compound; symmetry; system; functional; shortest Br-Co distance [Å]; distance of Br from the nearest ideal Co site (a vacated one) [Å]
Co; Fm3̄m; one bromine atom captured by a single vacancy, ferromagnetic, Br with 12 Co neighbors; RPBE; 2.63; 0.00